Computed values

| crystal | space group | case | method | remark | q_min (lowest stable charge state) [e] |
|---|---|---|---|---|---|
| HfO₂ | Pca2₁, orthorhombic | interstitial copper | r2SCAN with HSE06 band edges | a lower state may be missing; the carriers may be the host's own; a further charge may be stable | -1 |
| hexagonal BN | - | carbon incorporated on the nitrogen sublattice | HSE06 | not checked against measurements | -1 |
| CuAu-ordered GaAlAs₂ | - | chromium incorporated on the gallium sublattice, ordered alloy | HSE06 | a charge may not be stable; this method missed its lab check | -2 |
| zinc-blende GaAs | - | interstitial silicon | r2SCAN with HSE06 band edges | a lower state may be missing; the guest may have taken a host atom's site | 0.00 |
| wurtzite CdSe | P6₃mc, hexagonal | chromium incorporated on the cadmium sublattice | r2SCAN+rVV10 with HSE06 band edges | this method missed its lab check | 0.00 |
| sinoite (Si₂ON₂) | - | interstitial boron | DD-RSH-CAM | a lower state may be missing; the carriers may be the host's own; a charge may not be stable; this method missed its lab check | -3 |
| rhombohedral BaTiO₃ | - | interstitial fluorine | r2SCAN with HSE06 band edges | a lower state may be missing | -1 |
| ferroelectric LiTaO₃ | R3c, rhombohedral | copper incorporated on the lithium sublattice | DD-RSH-CAM | a further charge may be stable; this method missed its lab check | 0.00 |
| ζ-Nb₂O₅ | - | interstitial ruthenium | DD-RSH-CAM | a lower state may be missing; a further charge may be stable; this method missed its lab check | 0.00 |
| In₃AlAs₄ | P-43m, cubic | interstitial nitrogen, ordered alloy | HSE06 | a lower state may be missing; a charge may not be stable; this method missed its lab check | -1 |
| 3R-MoS₂ | - | indium incorporated on the molybdenum sublattice | r2SCAN+rVV10 with HSE06 band edges | a charge may not be stable; this method missed its lab check | -3 |
| α-Al₂O₃ | - | calcium incorporated on the aluminum sublattice | HSE06 | a lower state may be missing; a further charge may be stable; not checked against measurements | -1 |